Computed values

| compound | space group | system | functional | surface energy per unit area [J/m2] |
|---|---|---|---|---|
| Ta2Co3Ga | P63/mmc | (11-23) surface | DFT-r2SCAN | 2.70 |
| delta-Pd2Al3 | - | (0001) facet | DFT-r2SCAN | 1.60 |